First-principles data

r²SCAN+rVV10 predicts that the reaction O-H* + ZnEt2 → O-ZnEt* + C2H6 (first ligand exchange) on TiN(111) with a complete O monolayer in place of the next N and H on 33% of the O sites (0.93 nm² cell) has a zero-point vibrational energy (ZPVE) correction to the barrier height, measured from the adsorbed state of -0.12 eV, a zero-point energy correction to the transition-state energy relative to the separated reactants of -0.11 eV, a ΔE_ZPE of adsorption, prior to reaction of 0.01 eV and a difference in zero-point energy between the separated products and the separated reactants (products minus reactants) of -0.02 eV.